Calculated properties

PBEsol on HSE06 geometries run on alpha-aluminum oxide (R3̄c), H in an interstitial position neighboring a substitutional N impurity at the O site, charge -1, spin 1/2, about C1 symmetry, nucleus: O with 4 Al at 1.86 to 1.97 Å and 1 H at 2.02 Å, 2.02 Å from the atom with the most spin (remark: this charge is never the stable one) finished: ¹⁷O isotropic hyperfine coupling constant = -39.4 MHz, anisotropic part b of the ¹⁷O hyperfine interaction (A∥ = a_iso + 2b) = -9.42 MHz, ¹⁷O nuclear quadrupole coupling e²Qq/h = 2.05 MHz, site spin magnetisation (Voronoi-cell integration) = 0.055 electrons